Simulation summary

Within PBE0-D3(BJ)/SMD//B3LYP-D4 with 12 explicit outer waters, [Cu(H<sub>2</sub>O)<sub>6</sub>]²⁺ + C<sub>3</sub>H<sub>5</sub>NO<sub>2</sub>S²⁻ = [Cu(C<sub>3</sub>H<sub>5</sub>NO<sub>2</sub>S)(H<sub>2</sub>O)<sub>3</sub>] + 3 H<sub>2</sub>O (aqueous) (ligand, in any protonation state: L-cysteinate) (remark: the same calculation in ωB97M-V/SMD missed its lab check; the method's mean absolute error on like measurements is 2.2 log units) is found to have a log10 of the association constant at 25 °C of 23.1.
Within r2SCAN+rVV10//rev-vdW-DF2, the reaction CH4* → CH3* + H* on Si-terminated Mo5Si3(110) (remark: the same calculation in rev-vdW-DF2 missed its lab check) is found to have an intrinsic activation energy of the surface step, from the adsorbed reactant of 1.06 eV and a TS energy vs. gas-phase reactant of 0.90 eV.
Within ωB97M-V//ωB97X-D3(BJ), the gas-phase electron-impact dissociative ionization OsOF<sub>3</sub> + e⁻ → F⁺ + OsOF<sub>2</sub> + 2e⁻ (remark: not checked against measurements) is found to have a 0 K thermochemical limit for the reaction of 20.91 eV.
The Ar interstitial at an extrinsic (111) SF in silicon (space group Fd-3m) (charge 0) was studied in HSE06 on r2SCAN geometries (VASP) (remark: not checked against measurements), where its E<sub>seg</sub> at the lowest-energy site in or beside the fault (negative means bound) equals -1.686 eV.
gaseous RhCp(PF3) (name: (cyclopentadienyl)(trifluorophosphine)rhodium) was studied in PBE0-D3(BJ)//ωB97X-D3(BJ) (remark: a ground state's spin is unsure), where its ΔE<sub>elec</sub>(triplet − singlet) equals -0.02 eV.
Within HSE06 on r2SCAN geometries, an In atom (neighbours O at 2.02, 2.02, 2.07 and 2.09 Å; nearest metal Ga at 3.37 Å; 5.76 Å from the defect) at interstitial H (charge 0; as a hydroxyl; nearest metals Ga at 2.1 Å, Ga at 2.4 Å, In at 2.7 Å, Ga at 2.7 Å and Ga at 3.3 Å) in a-InGaO (In:Ga = 1:5) (remark: not checked against measurements; a learned potential made the glass; this method's Ga and In couplings were 30 to 70% too small in two measured radicals; the isotropic part lacks core polarization; this form is never the stable one in HSE06) is found to have an isotropic hyperfine parameter a for In-115 of 34.2 MHz, a principal hyperfine parameter A<sub>ii</sub> of ¹¹⁵In (smallest in magnitude) of 34.0 MHz, a ¹¹⁵In HFCC (intermediate-magnitude principal component) of 34.1 MHz and a largest-magnitude principal value of the ¹¹⁵In hyperfine tensor of 34.6 MHz.
Within RPBE on r2SCAN geometries, substitutional Ta on the Ti site in amorphous TiSi (mean over sites) (remark: not checked against measurements; a learned potential made the glass; sites were chosen for an easy hop of the host's atom) is found to have an energy gained on bringing a Ti vacancy from far away to a neighbouring site of 0.00 eV, an E<sub>m</sub> into a neighbouring V_Ti of 1.12 eV and a relative activation energy for vacancy hopping vs Ti (barrier difference less binding) of 0.29 eV.
Within r2SCAN ΔSCF on r2SCAN+rVV10 geometries, a C atom (in C14H17Ru; bonded to 3 C, and to Ir of the surface) of reacted Ru(EtCp)2 (split into C14H17Ru (on Ir) and H (on Ir)) on Ir(111) (clean surface) (coverage 0.98 per nm²) (remark: its lab check passed, but had no case like this; other products may be lower) is found to have a C 1s BE (vs. E<sub>F</sub>, one-point calibration to experiment) of 284.34 eV.
the breaking of the Ge-O bond in a cluster model of GeO<sub>2</sub>, GeCl(OH)<sub>2</sub>-OGeH<sub>3</sub>, on reaction with HF in the aqueous phase (3 further explicit waters, etchant at 1 mol/L, associative path) was studied in ωB97M-V/SMD//B3LYP-D4 (remark: this method missed its lab check), where its overall free-energy barrier ΔG‡ (25 °C, largest climb from the reactants or any earlier minimum) equals 32.4 kJ mol⁻¹, its log10(k<sub>Eyring</sub>/s⁻¹) per bond at 25 °C with 1 mol/L etchant equals 7.1 and its per-bond log_10(k<sub>TST</sub>/L mol⁻¹ s⁻¹) at 25 °C in the dilute limit equals 7.1.
Within CCSD(T)//ωB97X-D3(BJ), the gas-phase dissociative ionization e⁻ + PH2Et → PH2 + C2H5⁺ + 2 e⁻ (remark: not checked against measurements) is found to have a 0 K thermochemical limit for the reaction of 11.01 eV.
Within rev-vdW-DF2, atomic Cl adsorbed on Si-terminated MnP-type RhSi(011) (axes b < a < c) (remark: this method missed its lab check on binding energies) is found to have a harmonic ΔG<sub>ads</sub> at 200 °C, 10 Pa of -2.65 eV, a harmonic ΔG<sub>ads</sub> at 300 °C, 10 Pa of -2.45 eV and a harmonic ΔG<sub>ads</sub> at 400 °C, 10 Pa of -2.25 eV.
the reaction RhF6* + Al* → RhF5* + AlF* on Rh(111) was studied in harmonic transition-state theory on optB88-vdW//rev-vdW-DF2 (remark: the same calculation in rev-vdW-DF2 missed its lab check on barriers; the barrier may be too low, as DFT didn't follow the whole path), where its log₁₀(k_−1/s⁻¹), reverse step, per site with θ = 1 for each reacting adsorbate, T = 300 °C equals -17.5.
the gas-phase reaction Hf(SiH3)(NMe2)3 → Hf(NMe2)3 + SiH3 was studied in ωB97M(2)//PBE0-D3(BJ) (remark: not checked against measurements), where its DH_298 (bond dissociation enthalpy) equals 304.6 kJ mol⁻¹.
OH adsorbed on Hf/N-terminated HfN(100) was studied in rev-vdW-DF2 (remark: the program warned about an electronic state), where its net adsorbate charge (Bader partitioning of the electron density) equals -0.68 e, its ΔΦ<sub>ads</sub> at an area of 1.03 nm² per adsorbate equals 0.07 eV and its ω<sub>max</sub> of the adsorbate (harmonic) equals 3796 cm⁻¹.
an excess Ru atom in non-crystalline Zr<sub>2</sub>Al<sub>2</sub>O<sub>7</sub> (Fermi level at mid-gap) was studied in HSE06 on r2SCAN geometries (remark: not checked against measurements; a learned potential made the glass), where its most stable charge state equals 2 e.
SiH<sub>2</sub>Cl<sub>2</sub> on the rutile SnO<sub>2</sub>(110) facet, hydroxylated with 4.7 terminal and 4.7 bridging OH per nm² (coverage 0.78 per nm², intact) was studied in HSE06-D3//r2SCAN+rVV10 (remark: not checked against measurements; depends on the slab's thickness), where its ΔE<sub>ads</sub> (negative means binding) equals -0.52 eV.
Within LAK on r2SCAN geometries, a Ga atom (neighbours O at 1.82, 1.84 and 1.95 Å; nearest metal Zn at 2.69 Å; 2.47 Å from the defect) with the most spin in its sphere at an O vacancy holding one H (charge 0; as H on metal; the missing O was bonded to 3 In and 1 Ga; nearest metals In at 2.2 Å, Ga at 2.5 Å, In at 2.7 Å, In at 2.9 Å and Zn at 3.4 Å) in amorphous In-Ga-Zn oxide (In:Ga:Zn = 5:1:6) (remark: not checked against measurements; a learned potential made the glass; it may ionize in a larger cell; the isotropic part lacks core polarization; this form is never the stable one in HSE06) is found to have a ⁶⁹Ga isotropic HFC constant of 1268 MHz, a principal ⁶⁹Ga hyperfine coupling constant of smallest magnitude of 1205 MHz, a ⁶⁹Ga hyperfine coupling A<sub>yy</sub> (intermediate-magnitude principal value) of 1210 MHz and a largest-magnitude ⁶⁹Ga A-tensor principal component of 1388 MHz.
the Si–Si cleavage step in silicon wet etching by aqueous OH⁻ with N(CH<sub>3</sub>)<sub>4</sub>⁺ (cluster model Si(SiH<sub>3</sub>)(OH)<sub>2</sub>-SiH<sub>3</sub>) (3 further explicit waters, etchant at 1 mol/L, its parts already together, associative path) was studied in ωB97M-V/C-PCM//B3LYP-D4 (remark: this method missed its lab check; the change with temperature is unreliable), where its decadic logarithm of the Eyring–Polanyi rate per bond in s⁻¹ at 80 °C with the pre-formed etchant complex at 1 mol dm⁻³ equals 4.8.
Within HSE06, an O vacancy near the interface of Al2O3 on 4H-SiC(0001) (0.5 Å into the amorphous Al2O3 from interface 2, the C face, (000-1), of 4H-SiC against Al2O3, at a site bonded to 1 Al + 1 C) (remark: one site in one model; this method missed its lab check) is found to have a +1/0 trap level above the valence band edge of 4H-SiC of 0.03 eV, a +1/0 transition level below the CBM of 4H-SiC of 3.10 eV, an ε(+1/0) − E<sub>VBM</sub>, a-Al<sub>2</sub>O<sub>3</sub> of 2.43 eV and a depth of the (+1/0) defect level below the conduction band edge of amorphous Al<sub>2</sub>O<sub>3</sub> of 3.01 eV.
Within HSE06-D3(BJ)//r2SCAN+rVV10, the etch step (*O)Si(CH3)3 + HI(g) → (*O)SiI(CH3)2 + CH4(g) (HI replacing CH3) on silylated alpha-cristobalite SiO<sub>2</sub> (101) surface, 2.4 O-SiMe3 and 2.4 OH per square nanometer (1.63 nm² cell) (remark: not checked against measurements) is found to have an E<sub>ads</sub> before reaction (negative = bound) of -0.23 eV, a reaction energy from the separated reactants to the separated products of -1.11 eV, an energy of the separated products relative to the separated reactants, at the most favourable site found of -1.19 eV, an energy of the adsorbed product state with respect to the separated reactants of -1.30 eV and an energy change on desorption of the gaseous product of 0.19 eV.
An O atom (bonded to 2 In and 2 Ga at 1.89 to 2.30 Å) in amorphous In-Ga-Zn oxide (In:Ga:Zn = 4:2:3) (defect-free, quenched sample 1) was studied in HSE06 on r2SCAN geometries (remark: such values missed their lab check; a learned potential made the glass), where its nuclear quadrupole coupling constant C_Q of ¹⁷O equals 3.33 MHz.
one N2 molecule on free-standing monolayer 1H-MoS2 with one Mo vacancy (in its physisorption well) was studied in HSE06-D3(BJ) on r2SCAN+rVV10 geometries, where its calculated Γ-point energy gap E<sub>g</sub> in a supercell with 80 sheet atoms equals 0.90 eV.
Within HSE06-D3(BJ)//r2SCAN+rVV10, the reaction HfCp2Me2 → Hf(C5H5)2Me* + Me* (HfCp2Me2 = bis(cyclopentadienyl)dimethylhafnium) on amorphous Ta<sub>2</sub>O<sub>5</sub> surface with an OH density of 4.7 nm⁻² (1.27 nm² cell) (remark: r2SCAN+rVV10 missed its lab check on barriers; one patch of a glass that a learned potential made; the slab has a lower form) is found to have a transition-state energy relative to the adsorbed state of 0.87 eV and a transition-state energy relative to the separated reactants of -0.71 eV.
Within scalar-relativistic r2SCAN, a pair of neutral P and Hg atoms in vacuum (lowest electronic state found, relative to the separate atoms) (remark: not checked against measurements) is found to have an interatomic potential at 0.6 Å of 966.5 eV, an interatomic potential at 0.7 Å of 579.5 eV, an interatomic potential at 0.8 Å of 356.2 eV, an interatomic potential at 0.9 Å of 220.4 eV, an interatomic potential at 1 Å of 137.5 eV and an interatomic potential at 1.1 Å of 87.26 eV.
Within LAK on r2SCAN geometries, an O atom (bonded to 4 In; 2.72 Å from the defect) at an O vacancy (charge +2; the missing O was bonded to 4 In; nearest metals In at 2.3 Å, In at 2.3 Å, In at 2.3 Å, In at 2.5 Å and In at 3.3 Å) in amorphous In-Zn oxide (In:Zn = 1:1) (remark: such values missed their lab check; a learned potential made the glass; the structure isn't a minimum in HSE06; includes a lasting rearrangement of the glass) is found to have a nuclear quadrupole coupling constant C_Q of ¹⁷O of 3.09 MHz.
Within a collision-limit estimate on r2SCAN-D4//PBE0-D3(BJ), the gas-phase reaction SnH2(PH3) → SnH2 + PH3 (remark: not checked against measurements) is found to have an upper limit of log10 k∞ (k∞ in s⁻¹) at 200 °C of 8.0, an upper limit of log10 k∞ (k∞ in s⁻¹) at 300 °C of 9.4 and an upper limit of log10 k∞ (k∞ in s⁻¹) at 400 °C of 10.4.
Within rev-vdW-DF2, solid Ga2(C12H18N2O2)(Me)4 (C12H18N2O2 has SMILES CC([O-])=CC(C)=NCCN=C(C)C=C(C)[O-]) (molecular crystal, space group P-1, 1 formula unit per primitive cell, hypothetical packing copied from the Al analogue) (remark: this method missed its lab check on differences between like compounds) is found to have a vibrational zero-point energy of the vapour relative to the solid of -6.6 kJ mol⁻¹.
Within DD-RSH-CAM, a Si<sub>i</sub> center in GeAsSe (space group Pnna) (remark: a charge may not be stable; a lower state may be missing; this method missed its lab check) is found to have a (4+/2+) thermodynamic transition level above the valence band edge of 0.15 eV and a (4+/2+) thermodynamic transition level below the conduction band edge of 2.33 eV.
the dissociation of C<sub>2</sub>F<sub>4</sub> into C<sub>2</sub>F<sub>3</sub> and F in the gas phase (parent molecule: tetrafluoroethylene) was studied in r2SCAN-D4//ωB97X-D3(BJ) (remark: not checked against measurements), where its bond strength (BDE, 0 K) equals 5.30 eV.
Within optB88-vdW//rev-vdW-DF2, adsorbed MoO(HCl)(NH)Cl on β-phase Mo<sub>2</sub>N(001) with a mixed Mo–N termination (remark: the same calculation in rev-vdW-DF2 missed its lab check; some starts fell apart, so it may be short-lived) is found to have a formation energy relative to Mo(s), HCl(g), NH<sub>3</sub>(g), H<sub>2</sub>O(g) and H<sub>2</sub>(g) of -3.63 eV.
AlH(CH<sub>3</sub>)<sub>2</sub> on Al-terminated Al<sub>3</sub>Ti(110) was studied in detailed balance with unit sticking on RPBE//rev-vdW-DF2 (remark: the same calculation in rev-vdW-DF2 missed its lab check on binding energies; some starts fell apart, so it may be short-lived), where its log10(k<sub>d</sub>/s⁻¹) for desorption at 200 °C equals 10.0, its log10(k<sub>d</sub>/s⁻¹) for desorption at 300 °C equals 11.3 and its log10(k<sub>d</sub>/s⁻¹) for desorption at 400 °C equals 12.2.
Within PBEsol + Boltzmann transport with a constant mean free path, Pd<sub>2</sub>Y<sub>3</sub> (space group R-3) (r2SCAN structure) (remark: not checked against measurements; a lower, magnetic state may exist) is found to have a transverse orbital magnetoresistance ratio averaged over three axes for field times mean free path of 100 T nm of 5.1 %, a transverse orbital magnetoresistance ratio averaged over three axes for field times mean free path of 1000 T nm of 110 %, a longitudinal orbital MR (three-axis average, field × mean free path = 100 T nm) of 3.0 % and a longitudinal orbital MR (three-axis average, field × mean free path = 1000 T nm) of 48 %.